Computed values

* formation of Ru(CH$_3$C(O)CHC(CH$_2$)O)(acac)2* + H* from Ru(acac)3* on Ru(10$\bar{1}$5), acac: acetylacetonate: harmonic transition-state theory on rev-vdW-DF2 (remark: this method missed its lab check on barriers) log10 k$_f$(200 °C) in s⁻¹ 9.0, log10 k$_f$(300 °C) in s⁻¹ 9.6, log10 k$_f$(400 °C) in s⁻¹ 10.0, 300 °C reverse rate constant per site at unit coverages, log10(k/s⁻¹) 1.4, log10 of the reaction probability per incident gas molecule at 300 °C 0.0
* amorphous SiO2 with 4.1 OH per nm², B atom (in BH2; bonded to 2 H, and to O of the surface) of reacted BH3 (split into BH2 (on O) and H (on Si)), coverage 0.69 per nm²: r²SCAN ΔSCF on r²SCAN+rVV10 geometries (remark: its lab check passed, but had no case like this; one small patch, and a learned potential made the glass; the surface is metastable, as it has a lower form; other products may be lower) B 1s XPS binding energy referred to the vacuum level of the surface before adsorption and calibrated to a single measured peak 197.32 eV
* F_O in amorphous In-Zn oxide (In:Zn = 1:3), O site originally coordinated by three Zn at 1.97, 1.99 and 2.06 Å and one In at 2.22 Å: HISS (remark: a learned potential made the glass; not checked against measurements; one site in one model) reaction energy E$_r$ for occupying the vacant O site from ½F$_2$ (charge state going from 0 to +1, electron chemical potential at the CBM, negative if downhill) -5.02 eV, reaction energy E$_r$ for occupying the vacant O site from ½F$_2$ (charge state going from +2 to +1, electron chemical potential at the CBM, negative if downhill) -5.14 eV
* the gas-phase reaction In(dmae)3 → In(dmae)2 + dmae, dmae: 2-dimethylaminoethoxo: PBE0-D3(BJ) In-O bond distance to the departing ligand in the reactant complex 2.046 Å, In-N bond distance to the departing ligand in the reactant complex 2.612 Å, total Wiberg-Mayer bond order to the dissociating ligand 0.83, atoms-in-molecules (AIM) charge on the leaving ligand in the reactant -0.63 e, electronic dissociation energy to unrelaxed fragments 365 kJ/mol